Simulation summary

Q: What does r2SCAN+rVV10 give for Ca2In2As2Te in P63/mmc?
A: The calculated band gap Eg is 0.57 eV.